First-principles data

SiMe3F adsorbed on α-cristobalite SiO2(101) with 2.4 OSiMe3 and 2.4 OH per nm² (intact molecule, surface coverage 0.61 nm^-2) was studied in r2SCAN+rVV10 (remark: not checked against measurements; distant slab atoms move, so it may depend on the cell's size; one of several forms of this termination), where its adsorption energy, negative when adsorption is favourable equals -0.44 eV.